AuAg4Ga [Amm2], Ge substituting for Ga, 1 in 6 by BEEF-vdW (remark: doubtful: it includes the strain energy of another functional's geometry) => substitution energy 0.44 eV